crystal & symmetry & case & functional & remark & substitution energy [eV] \\
\hline
monoclinic CdCu2S3SeSn & Cm, monoclinic & Bi substitutional on Sn, 1/4 substitution & r2SCAN+D3(BJ) & - & 1.29 \\
tetragonal Fe6GaGe & P4/mmm, tetragonal & Pb substitutional on Ge, 1/4 substitution & optB88-vdW & doubtful: it includes the strain energy of another functional's geometry & 2.25 \\
orthorhombic AgCs4I3 & Cmmm, orthorhombic & Te substitutional on I (site 2 of 2), 1/12 substitution & HSE06 & doubtful: it includes the strain energy of another functional's geometry & 2.42 \\
CoSn2 & I4/mcm & Sc substituting for Co, 1 in 8 & HSE06 & - & -0.65 \\
hexagonal silver aluminum oxide (AgAlO2) & P63/mmc, hexagonal & Se substitutional on Al, 1/8 substitution & HSE06 & - & 10.34 \\
orthorhombic MgGeN2 & Pna21 & Bi substituting for Mg, 1 in 8 & BEEF-vdW & doubtful: it includes the strain energy of another functional's geometry & 6.05 \\
monoclinic AsS6Sb3 & P21/m, monoclinic & Br substitutional on S (site 3 of 6), 1/24 substitution & MS-PBEl & doubtful: it includes the strain energy of another functional's geometry & -0.76 \\
cubic Cs2F6KRh & Fm-3m, cubic & Rb substitutional on K, 1/4 substitution & r2SCAN+D3(BJ)-ATM & - & 0.33 \\
rhombohedral O4Sc2Zn & R3m, rhombohedral & N substitutional on O (site 2 of 4), 1/16 substitution & LDA & doubtful: it includes the strain energy of another functional's geometry & 5.42 \\
chalcopyrite copper aluminum sulfide & I-42d, tetragonal & Pb substitutional on Al, 1/8 substitution & PET-OMat-S (machine-learned potential) & - & 2.79 \\
Sn7Si9 & Cm & Al substituting for Si (site 3 of 9), 1 in 27 & PBEsol & - & 0.45 \\
rhombohedral strontium orthovanadate (Sr3V2O8) & R-3m, rhombohedral & Na substitutional on vanadium, 1/4 substitution & PBEsol & doubtful: two programs disagree under PBEsol & 12.69 \\
pyrite-type GeN2 & - & B substitutional on N, 1/16 substitution & PBEsol & - & 1.72 \\
triclinic Ir3Zn7 & P-1, triclinic & Ni substitutional on Zn (site 4 of 4), 1/21 substitution & SCAN+rVV10 & doubtful: it includes the strain energy of another functional's geometry & -0.05 \\
Pt3S4Se4V & - & Fe substitutional on Pt (next to 3 S and 3 Se) in a sheet, 1/9 substitution & PBEsol & doubtful: the cell isn't fully relaxed & 0.25 \\
tetragonal Al3Ru2 & I4/mmm, tetragonal & Mo substitutional on Ru, 1/10 substitution & HSE06 & doubtful: it includes the strain energy of another functional's geometry & 2.27 \\
trigonal Al2NTi6 & P-3m1, trigonal & Ga substitutional on Al, 1/6 substitution & r²SCAN & - & -0.22 \\
orthorhombic AsGePZn & I212121, orthorhombic & B substitutional on Ge, 1/8 substitution & TM & doubtful: it includes the strain energy of another functional's geometry & 0.90 \\
AgCuIn2Se4 & I-42m & Sb substituting for Se, 1 in 16 & PET-OMat-S (machine-learned potential) & - & 1.32 \\
cubic Au7Pd & Fm-3m, cubic & Ni substitutional on Pd, 1/4 substitution & LDA & doubtful: it includes the strain energy of another functional's geometry & 0.75 \\
SrRhPF & P4/nmm & S substituting for P, 1 in 8 & BLYP & doubtful: it includes the strain energy of another functional's geometry & -0.10 \\
trigonal S2SnTe2Zr & P3m1, trigonal & Bi substitutional on Sn (next to 6 S), 1/8 substitution & LDA & doubtful: it includes the strain energy of another functional's geometry & 0.53 \\
tetragonal Fe4Ti3V & P4/mmm, tetragonal & Co substitutional on Fe (8-fold site), 1/16 substitution & r²SCAN & doubtful & -0.41 \\
rhombohedral Al4C5Zr2 & R-3m, rhombohedral & Mn substitutional on Al (site 1 of 2), 1/12 substitution & HSE06 & doubtful: it includes the strain energy of another functional's geometry & 1.78 \\